First-principles data

1. MgSb2SiTe6 (space group Pnma): r²SCAN+rVV10 volume per atom 34.0 Å³ per atom